| Formula | Space group | Case | Functional | Theoretical band gap [eV] |
|---|---|---|---|---|
| orthorhombic PbLaAuSeTe2 | Cmcm | on the lattice of PbLaAgSeTe2 | DFT-LDA | 0.53 |